Compound & Theory & Remark & Calculated insulator bandgap E$_g$ [eV] \\
\hline
a-Hf$_{0.8}$Sm$_{0.2}$O$_{1.9}$/gallium nitride insulator-semiconductor interface & dielectric-dependent PBE0 & a learned potential made the glass; 4f levels left out & 6.19 \\